First-principles data

With DFT-PBE, we obtain for As substituting for P in zinc-blende AlP (F-43m) (1 in 16) an energy of substitution of 0.33 eV.